Calculated properties

Compound & Space group & Method & Incompressibility [GPa] \\
\hline
Cs7AgPb8 & Pa-3 & r2SCAN+rVV10 & 13 \\